Computed values

Formula, Space group, Case, Theory, Remark, Fermi contact hyperfine constant for ¹⁹F [MHz], ¹⁹F axial hyperfine parameter (A∥ − a_iso)/2 [MHz]
HfSiO4, I41/amd, "complex of fluorine at the oxygen position and fluorine at the oxygen position (FO–FO), charge +1, spin 1/2, about C2 symmetry, nucleus: F with 1 Si at 1.79 Å and 2 Hf at 2.22 to 2.35 Å, part of the defect, 1.79 Å from the atom with the most spin, mean of 2 alike", r²SCAN on HSE06 geometries, this charge is never the stable one; in a test radical the isotropic part was over 25% off the all-electron value, 946, 151